First-principles data

orthorhombic NaTiOF₃ (space group Cmc2₁, orthorhombic) by r²SCANh (remark: without LO-TO splitting) → highest optical phonon frequency at Γ 968 cm^-1